First-principles data

compound	symmetry	case	theory	CBM depth below vacuum [eV]
trigonal RhAgRb2Cl6 (10-10) surface	P-3m1	t_film = 12.0 Å	HSE06	2.91
InAlSe2	C2/c	(001) surface, 12.3 Å film	PBEsol	4.07